DFT results

cubic Si in Fd-3m, Ir dopant on the Si lattice site at the Shockley partial with 90° between its line and Burgers vector, Burgers vector 1/6⟨112⟩, line along ⟨110⟩, glide plane (111), core structure: glide set, with the single-period reconstruction, one defect per 15.4 Å of line | DFT-r2SCAN | d_min(Ir–X) in bulk, X = any neighboring atom, charge state +1 2.32 angstrom | Löwdin charge of Ir in the bulk, charge state +1 0.17 e
aqueous reaction S(O)2(OH)(OOH) + H16Si10 (SMILES [SiH2]1[SiH]2[SiH2][SiH]3[SiH2][SiH]1[SiH2][SiH]([SiH2]2)[SiH2]3) → H2SO4 + H16OSi10 (SMILES O[Si]12[SiH2][SiH]3[SiH2][SiH]([SiH2][SiH]([SiH2]3)[SiH2]1)[SiH2]2), 1 mol dm⁻³ in pure water, undissociated forms, no explicit solvent | LC-ωPBE-D3(BJ)/SMD//B3LYP-D4 (remark: checked against only a few measurements) | free energy of reaction ΔGr (T = 25 °C) -420.7 kJ/mol
In-site-doped InSb (F-43m) with 9.0×10²⁰ Ge atoms per cm³ (6.25% of that sublattice), periodically repeated neutral impurity, at the pure host's r2SCAN+rVV10 lattice constants, SOC not included | DFT-r2SCAN (remark: the same calculation in HSE06 missed its lab check; the sampled k-points may miss some valleys) | blue shift of the absorption edge of the undoped host at the same electron concentration in jellium 1.145 eV | optical effective mass for the same electron doping modelled by a uniform neutralising background instead of dopants 0.204 m0 | unscreened Drude plasma energy with the dopants replaced by jellium at the same free-electron density 2.47 eV
wurtzite GaN with Li on 8.33% of the cation sites and Ti on 16.7% of the cation sites, stress-free, one quasi-random Ga36Ti8Li4N48 cell, single domain | DFT-PBEsol (remark: not checked against measurements) | piezoelectric coefficient e33 1.06 C/m² | piezoelectric coefficient e31 -0.34 C/m² | piezoelectric coefficient e15 -0.20 C/m² | effective piezoelectric stress coefficient e31,f of a clamped film -0.71 C/m²